DFT results

| Crystal | Space group | expt. | Theory | Result |
|---|---|---|---|---|
| thallium indium sulfide-III | P63/mmc, No. 194 | - | r²SCAN | density ρ 6.59 g/cm^3; decomposition energy ΔE_d (compound minus competing phases) -21 meV per atom; atomization energy per atom 3.30 eV per atom |
| BiICl2 | C2/m | - | r2SCAN+rVV10 | density ρ 4.79 g/cm^3; decomposition energy ΔE_d (compound minus competing phases) 24 meV per atom; atomization energy per atom 2.62 eV per atom |
| La3CuGeSe7 | P63, No. 173 | - | r²SCAN | density ρ 5.88 g/cm^3; decomposition energy ΔE_d (compound minus competing phases) -47 meV per atom; atomization energy per atom 4.75 eV per atom |
| MnPt8 | I4/mmm | - | r²SCAN | density ρ 19.69 g/cm^3; decomposition energy ΔE_d (compound minus competing phases) -3 meV per atom; atomization energy per atom 5.65 eV per atom; D(E_F) 0.87 per eV per atom |
| Na2PbI4 | Cmmm, No. 65 | - | r2SCAN+rVV10 | density ρ 4.83 g/cm^3; decomposition energy ΔE_d (compound minus competing phases) 2 meV per atom; atomization energy per atom 2.75 eV per atom |
| LiTiCoGe | F-43m, No. 216 | - | r²SCAN | density ρ 6.39 g/cm^3; decomposition energy ΔE_d (compound minus competing phases) -7 meV per atom; atomization energy per atom 4.22 eV per atom |
| thallium monosulfide (TlS) | R-3m, No. 166 | TlS (tetragonal, I4/mcm): density = 7.62 g/cm³ | r²SCAN | density ρ 7.76 g/cm^3; decomposition energy ΔE_d (compound minus competing phases) 26 meV per atom; atomization energy per atom 2.82 eV per atom; D(E_F) 0.05 per eV per atom |
| Al7HfTa16O48 | Fmmm | - | r2SCANh | density ρ 8.61 g/cm^3; decomposition energy ΔE_d (compound minus competing phases) 47 meV per atom |
| Zr4ON | I41md, No. 109 | - | r²SCAN | density ρ 6.81 g/cm^3; decomposition energy ΔE_d (compound minus competing phases) 20 meV per atom; atomization energy per atom 6.72 eV per atom; D(E_F) 0.40 per eV per atom |
| Sc3RhO6 | R-3, No. 148 | - | r²SCAN | density ρ 4.78 g/cm^3; decomposition energy ΔE_d (compound minus competing phases) 5 meV per atom; atomization energy per atom 6.55 eV per atom |
| Mg2WPt9 | P4/mmm, No. 123 | - | r²SCAN | density ρ 18.11 g/cm^3; decomposition energy ΔE_d (compound minus competing phases) -5 meV per atom; atomization energy per atom 5.74 eV per atom; D(E_F) 0.60 per eV per atom |
| Na3AuGe4 | Pmmn, No. 59 | - | r²SCAN | density ρ 4.79 g/cm^3; decomposition energy ΔE_d (compound minus competing phases) 17 meV per atom; atomization energy per atom 2.99 eV per atom |